Calculated properties

At the DFT (r2SCAN) level, the neutral Ga self-interstitial in AlGa8Pd6 (R-3, no. 148) (30-atom supercell, referenced to the pure elements) (remark: doubtful) shows a ΔEf of 1.31 eV.
At the HISS level, a neutral Al vacancy (site 2 of 2) in ZnAl2Se3Te (P1) (35-atom cell) shows a computed HOMO-LUMO energy gap ΔEHL of 1.112 eV, a cell spin magnetic moment of 1 μ_B and a maximum site-projected spin moment of 0.367 μ_B.
According to MS-B86bl, Ta2NbSi2 (P4/mbm) has a DOS near EF (about ±0.4 eV) of 0.539 states/eV per atom and an E_mix (ref. Nb3Si2 and Ta3Si2, both P4/mbm) of 16.61 meV atom⁻¹.
At the hybrid DFT (HSE06) level, Al4CdSb4Se (Cm, no. 8) shows an electron band mass of 0.15 m_e.
According to DFT (LDA), a (100)-oriented Ag3CuIn surface (Pnma, no. 62) (thickness t = 7.0 Å) (remark: doubtful: it includes the strain energy of another functional's geometry) has a surface energy σ of 1.31 J m-2.
At the r²SCAN+SOC level, a Ta-for-Ti substitution in a sheet of PtSe4Ti (1-in-6 replacement) (remark: doubtful: it includes the strain energy of another functional's geometry) shows a substitution energy E_sub of 1.41 eV.
According to BLYP, Ti7Ni3 (P63mc) has a computed bandgap energy of 0.00 eV.
According to optB88-vdW, a neutral W vacancy in TaWS4 (P-6m2) (24-atom cell, from the pure elements) has a ΔEf of 5.84 eV.